Task: estimate the LAK on r2SCAN geometries result for an O atom (bonded to 1 In and 2 Ga; 3.23 Å from the defect) at an O vacancy holding one H (charge +1; as H on metal; the missing O was bonded to 2 In and 1 Zn; nearest metals Zn at 1.8 Å, In at 2.1 Å, In at 2.1 Å, Ga at 3.3 Å and Zn at 3.5 Å) in a-InGaZnO4 (cooling rate 3 K/ps) (remark: such values missed their lab check; a learned potential made the glass).
Answer: ¹⁷O quadrupolar coupling constant C_Q 4.64 MHz

Task: estimate the LAK on r2SCAN geometries result for an O atom (bonded to 1 In, 1 Ga and 1 Zn at 1.84 to 2.16 Å) in amorphous In-Ga-Zn oxide (In:Ga:Zn = 1:3:2) (defect-free, quenched sample 3) (remark: such values missed their lab check; a learned potential made the glass).
Answer: ¹⁷O quadrupolar coupling constant C_Q 4.51 MHz